Within LDA, polar orthorhombic (Pca21) HfO2 with La on 6.25% of the cation sites and compensating vacancies on 1.56% of the O sites ((001) film at 0% biaxial strain, one quasi-random Hf30La2O63 cell, single domain, axis 1 the long one and 3 along the polarization as counted from fluorite) (remark: not checked against measurements) is found to have a stiffness coefficient C11 of 389 GPa, a stiffness coefficient C22 of 380 GPa, a stiffness coefficient C33 of 376 GPa, a stiffness coefficient C23 of 134 GPa, a stiffness coefficient C13 of 128 GPa and a stiffness coefficient C12 of 157 GPa.